Simulation summary

According to r²SCAN, a (131) slab of orthorhombic Cu5Au (space group Cmmm) has an E_vac − E_F of 4.88 eV.

According to r²SCAN, a (301) slab of tetragonal Er2MgGa2 (space group P4/mbm) has an E_vac − E_F of 3.66 eV.

According to r²SCAN, a (103) slab of tetragonal LaGa2Al2 (space group I4/mmm) has an E_vac − E_F of 3.90 eV.

According to r²SCAN, a (001) slab of tetragonal Y2Si (space group I4/mmm) has an E_vac − E_F of 2.59 eV.